Computed values

Compound	Symmetry	Functional	Result
W4Mn8TiTa3	Pm-3m, No. 221	DFT-PBEsol	theoretical density 13.75 g/cm³; mean nearest-neighbor separation 2.575 Å; length of lattice vector a 5.974 Å; average of the 8 shortest interatomic distances from the W site 2.587 Å
SrPbCr2O8	I-4m2	hybrid DFT (HSE06)	theoretical density 4.645 g/cm³; mean nearest-neighbor separation 1.788 Å; length of lattice vector a 7.595 Å; length of lattice vector c 6.529 Å; average of the 8 shortest interatomic distances from the Pb site 2.603 Å